DFT results

At the r2SCAN level, an extra Ni atom in amorphous GeSe (charge +2, mean over cells' lowest sites) (remark: this method missed its lab check; a learned potential made the glass) shows a distance from Ni to its nearest atom of 2.30 Å.